First-principles data

PBEsol run on Au2InSn3 (P-6m2), Sb substituting for Sn (site 4 of 4), 1 in 18 (remark: doubtful) finished: substitution energy = 0.24 eV
SevenNet-l3i5 (machine-learned potential) run on CuSnSbSe3 (P21/m) finished: formation energy = -0.25 eV/atom
PET-OMat-S (machine-learned potential) run on CoPt3 (Pm-3m), (111) surface, 4.4 Å film finished: surface energy = 1.57 J/m2
r2SCAN run on PdNiTe (Pnma) finished: lattice constant a = 8.370 Å, lattice constant b = 3.796 Å, lattice constant c = 6.279 Å, density = 9.745 g/cm³, mean distance to the nearest neighbour = 2.555 Å, shortest distance between two atoms = 2.496 Å
r2SCAN run on Y2Pt3Cu (P63/mmc) finished: lattice constant a = 5.494 Å, lattice constant c = 8.292 Å, density = 12.67 g/cm³, mean distance to the nearest neighbour = 2.742 Å, shortest distance between two atoms = 2.608 Å
HSE06+D3(BJ) run on ZrPt2Se4Te2 (Cm) finished: computed smallest direct gap = 0.663 eV
r2SCAN run on Pd3Ni (P4/mmm), neutral Ni-on-Pd antisite (next to 4 Ni and 8 Pd), 32-site supercell, μ_Pd at the Pd-rich limit finished: formation energy = 0.27 eV
r2SCAN run on germanium(II) sulfide, Al on the Ge site in a sheet, 1 in every 16 substituted finished: net spin moment of the cell = 1 μB, largest spin moment on one atom = 0.216 μB
r2SCAN run on BaCdOSe (P63mc), In on the Cd site, 1 in every 8 substituted (remark: doubtful: the moment doesn't fit the electron count, so bands are partly filled on this k-mesh) finished: net spin moment of the cell = 0.556 μB, largest spin moment on one atom = 0.053 μB
LDA run on Ag4Cu (I4/mmm) finished: density of states within about 0.4 eV of the Fermi level = 0.261 states/eV per atom
LDA run on Cr2Rh3Pt4 (C2/m) (remark: not the ground state) finished: density of states within about 0.2 eV of the Fermi level = 1.274 states/eV per atom, spin polarisation near the Fermi level = 23.98 %, largest spin moment on one atom = 2.189 μB
PBEsol run on rocksalt niobium(IV) carbide, Y on the Nb site, 1 in every 27 substituted finished: density of states within about 0.4 eV of the Fermi level = 0.364 states/eV per atom
PET-OMat-S (machine-learned potential) run on MoPt2(110) slab (Immm), d_slab = 11.3 Å finished: surface energy = 1.94 J/m2
HISS run on CaCo4As2(001) slab (P42/mnm), d_slab = 9.0 Å (remark: doubtful: the cells may be in different spin or electronic states, so their differences needn't come from the stated change) finished: largest spin moment on one atom = 2.169 μB
r2SCAN run on LiB6C (Amm2), neutral B vacancy defect (site 3 of 5), 64 atoms per supercell (remark: doubtful) finished: net spin moment of the cell = 0.333 μB, largest spin moment on one atom = 0.029 μB
HSE06 run on Nb2AlSb3 (P-4m2), Bi on the Sb site (8-fold site), 1 in every 24 substituted finished: substitution energy = 1.16 eV
HSEsol run on Mg2PbF6(10-11) slab (P-31m), d_slab = 10.3 Å finished: computed smallest direct gap = 6.320 eV
r2SCAN run on La2PtCu3Al4 (P-4m2), Cd on the Al site (site 2 of 3), 1 in every 16 substituted finished: density of states within about 0.4 eV of the Fermi level = 0.618 states/eV per atom
GFN1-xTB (tight binding) run on SnSi4C5 (P3m1), Ga on the Si site (site 1 of 4), 1 in every 16 substituted finished: computed widest gap near the Fermi level = 1.669 eV, computed gap between filled and empty levels = 0.000 eV
WC run on CaLaS2, (110) film, about 12 Å thick ({100} on the underlying cubic axes) finished: density of states within about 0.2 eV of the Fermi level = 0.323 states/eV per atom
HSE06 run on NbSiSb(101) slab (P4/nmm), d_slab = 13.3 Å finished: work function = 4.79 eV
r2SCAN run on Hf2ZrC2N(11-20) slab (P-3m1), d_slab = 9.8 Å finished: work function = 3.26 eV
r2SCAN run on Ti3VPd8 (C2/m) finished: magnetic moment = 0.16 μB/atom
PBEsol run on KNaZnSe2(001) slab (C2/c), d_slab = 8.1 Å finished: ionization potential = 4.63 eV
r2SCAN run on trilithium niobate(110) slab (Pmn21), d_slab = 8.5 Å finished: ionization potential = 6.65 eV
TASK run on NiSiP2(11-20) slab (P3m1), d_slab = 8.6 Å finished: work function = 5.08 eV
r2SCAN run on AlBN2(11-20) slab (R3m), d_slab = 5.7 Å finished: computed band gap = 3.17 eV
PBE0-1/3 run on Ba2AuSb (Fm-3m) finished: shear modulus (Hill average) = 19.86 GPa, Young's modulus (Hill average) = 49.74 GPa, Poisson's ratio (Hill average) = 0.252, longitudinal speed of sound in a polycrystal = 2.934 km/s, transverse speed of sound in a polycrystal = 1.689 km/s, elastic Debye temperature = 170.1 K
r2SCAN run on CaLaAgTe3 (Cmcm) finished: hole mass (harmonic mean over directions) = 0.546 m_e, shear modulus (Hill average) = 12.68 GPa, Young's modulus (Hill average) = 34.12 GPa, Poisson's ratio (Hill average) = 0.345, longitudinal speed of sound in a polycrystal = 3.045 km/s, transverse speed of sound in a polycrystal = 1.481 km/s
PBEsol run on Mn7InN2 (P4/mmm), neutral N vacancy defect, 40-atom host supercell, chemical potentials taken from the elemental phases (remark: doubtful) finished: formation energy = 1.66 eV
r2SCAN+D3(BJ)-ATM run on In4TeS3 (Pm) finished: computed widest gap near the Fermi level = 1.161 eV, computed gap between filled and empty levels = 1.161 eV
BEEF-vdW run on ZrTi2Fe3 (P4/mmm), Co substituting for Fe (next to 6 Fe, 4 Ti and 4 Zr), 1 in 12 (remark: doubtful) finished: net spin moment of the cell = 1.179 μB